DFT results

- WMoRuCu (Pmm2), at 2.5 GPa: PET-MAD-S 1.6 (machine-learned potential) volume 14.0 Å³ per atom
- Sn₂Te (P6₃/mmc): HSE03 volume 29.9 Å³ per atom
- Hg₅Mg₂S₇ (R-3m): GGA-PBEsol volume 19.6 Å³ per atom
- Na₃LiAl₄C₄ (P-6m2): PET-OMAD-S (machine-learned potential) volume 14.8 Å³ per atom
- Rb₄ZnCdGeSn (Cm), Cm ordered phase, 50% dissimilar pairs: PET-OMat-S (machine-learned potential) volume 39.9 Å³ per atom
- LaSc₃As₄Se₄ (Pm), (010) plane strained biaxially by +2.25%: N12 volume 20.8 Å³ per atom
- Rh₃Ni₇ (C2/m), (100) plane strained biaxially by +2%: MACE-MPA-0 (machine-learned potential) volume 12.4 Å³ per atom
- MgIrSn₂ (Cmcm), +3% axial strain in the [001] direction: GGA-PBEsol volume 20.4 Å³ per atom